Formula & Case & Functional & Remark & Result \\
\hline
amorphous In-Ga-Zn oxide (In:Ga:Zn = 3:1:2) & O atom (bonded to 3 In and 1 Ga; 3.22 Å from the defect) at an O vacancy holding two H (charge +2; as one H on metal and a hydroxyl; the missing O was bonded to 1 In and 2 Zn; nearest metals Zn at 1.9 Å, Zn at 2.0 Å, In at 2.1 Å, In at 3.3 Å and Ga at 3.4 Å) & r²SCAN & such values missed their lab check; a learned potential made the glass; the sign means little, as η is near 1 & ¹⁷O NMR quadrupolar coupling parameter C_Q 2.56 MHz; EFG asymmetry parameter η 0.94 \\
bromellite (BeO) & Cr in an interstitial position (Cr_{i}) & r²SCAN & a lower state may be missing & unpaired-electron count n_unp at a net charge of -4 2; on-site magnetic moment of Cr in the +4 charge state, integrated over the PAW sphere 1.82 μB; on-site magnetic moment of Cr in the +3 charge state, integrated over the PAW sphere 2.53 μB; on-site magnetic moment of Cr in the +2 charge state, integrated over the PAW sphere 1.66 μB; on-site magnetic moment of Cr in the +1 charge state, integrated over the PAW sphere 0.84 μB; on-site magnetic moment of Cr in the -2 charge state, integrated over the PAW sphere 1.98 μB \\
reaction Pt(CH3)3Cp(g) + 8 N2H4(g) → Pt(s) + 8 HCN(g) + 7 H2(g) + 8 NH3(g) & - & ωB97M(2) with measured sublimation enthalpies & the same calculation in ωB97M-V missed its lab check & enthalpy of reaction at 298 K -2.72 eV \\
amorphous Ga-Zn-O with Ga:Zn = 2:1 & O atom (of a hydroxyl; neighbours Ga at 1.89 Å (which has 4 O), Ga at 2.14 Å (5 O); H at 0.979 Å; 0.98 Å from the defect) at interstitial H (charge +1; as a hydroxyl; nearest metals Ga at 2.3 Å, Ga at 2.6 Å, Ga at 2.7 Å, Ga at 3.1 Å and Ga at 3.3 Å) & LAK with a full core hole on r²SCAN geometries & such values missed their lab check; a learned potential made the glass; includes a lasting rearrangement of the glass & O K-edge NEXAFS onset shift referenced to the same atom without the defect 1.18 eV; shift in the center of gravity of the O K-edge absorption relative to the same atom without the defect 0.71 eV \\
the reaction CF2C(O)CC(CF3)O* → CF3C(O)CC(CF)O* + F* on Al/Cu-terminated θ-CuAl2(101) & - & harmonic transition-state theory on rev-vdW-DF2 & this method missed its lab check on barriers; the surface itself rearranges & log10(k1/s⁻¹), forward step, T = 200 °C 7.8; log10(k1/s⁻¹), forward step, T = 300 °C 8.7; log10(k1/s⁻¹), forward step, T = 400 °C 9.3; log10 of the reverse rate constant in s⁻¹ at 300 °C, per site at unit coverages -4.2 \\
α-cristobalite SiO2(101) with 4.9 single silanols per nm² & band of the C-C stretch of CH3 bonded to C (mixed with the rock of CH3 bonded to C; the lower in wavenumber of 2 such; 4 modes per cell) at the reacting site after the step O-H* + Hf(NEt2)4 → O-Hf(NEt2)3* + HNEt2, 1.6 nm² cell & GGA-PBEsol & such values missed their lab check in r2SCAN+rVV10; the product may have lower forms & intensity-weighted harmonic frequency ΣI_iω_i/ΣI_i 896 cm⁻¹ \\
SiH3SiHSiH3 on N(CH3)2-precovered (4.0 nm⁻²) Si-terminated tetragonal WSi2(112) & simulation cell of 1.24 nm² in the surface plane & rev-vdW-DF2 & - & sum of net atomic Bader charges over the adsorbate -0.10 e; work function shift upon adsorption 0.37 eV; upper end of the adsorbate's harmonic vibrational spectrum 2158 cm⁻¹ \\
antiferrodistortive SrTiO3 & vacancy-La pair (V_{Ti}–La_{Sr}), charge -3, atom: Sr with 12 O at 2.52 to 3.05 Å, 3.2 Å from the defect & r²SCAN & - & QTAIM atomic charge of Sr in the ground state 1.62 e; Δq_Bader(Sr) relative to the pristine bulk -0.01 e \\